| compound | space group | case | method | remark | result |
|---|---|---|---|---|---|
| GdHg (1 1 0) surface | Pm-3m | 13.1 Å film | PBEsol | - | total magnetic moment per atom 3.7 μB per atom |
| Al3N2P | Cmc21 | - | r2SCAN | - | θ_D^el 773.2 K |
| BaHg2 | Imma | (110) surface, 4.3 Å film | r2SCAN | - | surface energy γ 0.5 J/m2 |
| Sr6SiSn2 | P31m | - | HSE06 | doubtful: the k-points may have missed a band edge, or a crossing of bands | theoretical energy of the lowest unoccupied state relative to the highest occupied state 0.030 eV |
| Mn4Co8Zn3In | Pm-3m | - | LDA | - | bulk modulus 229 GPa |
| Pb5Se5S | C2/m | - | PET-MAD-S 1.6 (machine-learned potential) | - | volume per atom 30 Å3/atom |
| CoAuAgSn2 (11-20) surface | P3m1 | 4.3 Å film | HSE03 | doubtful: the cells may differ in a second way, such as a distortion that only some of them made, so their differences needn't come from the stated change | work function Φ 4.1 eV |
| K2Mg2Si2O7 | P-31m | (10-10) surface, 4.4 Å film | r²SCAN+rVV10 | - | theoretical band gap 3.5 eV |
| Cd2Si2PAs3 | C2 | mercury substituting for cadmium (HgCd), 1 in 8 | r2SCAN | - | unit-cell parameter a 12.24 Å; b-axis lattice constant 5.882 Å; lattice constant c 5.843 Å; mean dopant–neighbour distance over the 4 closest atoms 2.634 Å; lattice volume change on a per-atom basis 0.026 % |
| TiMnSb (1 0 0) surface | P4/nmm | 10.2 Å film | PBEsol+DMFT | - | largest long-lived d-shell local moment in the paramagnetic state 1.271 μB; largest unscreened (instantaneous) d-shell local moment 2.302 μB; ratio of the quasiparticle effective mass to the band mass 1.861 |
| eta-Ti4Ni2O | - | hafnium substituting for titanium (HfTi) (16-fold site), 1 in 16 | PBEsol | - | near-Fermi-level density of states (DOS, window half-width ≈ 0.4 eV) 1.079 states/eV per atom |
| Y5Ag2In | I4/mcm | neutral missing yttrium atom (VY) (14-fold site), 32-atom cell, from the pure elements | r²SCAN+D3(BJ)-ATM | - | formation enthalpy 1.7 eV |